DFT results

[r2SCAN+rVV10] Hf3Rh4HgCd in I4mm, (001) surface: γ_surf = 0.93 J m-2
[HSE06 hybrid DFT] Ba2P7I in P21/m: calculated smallest direct band-gap energy Eg,dir = 2.55 eV